DFT results

Ti3VGe4Si4 [C2, monoclinic], neutral H_i defect, 36-atom supercell, referenced to the pure elements by hybrid DFT (HSE06) (remark: doubtful: it includes the strain energy of another functional's geometry) => defect formation energy 0.63 eV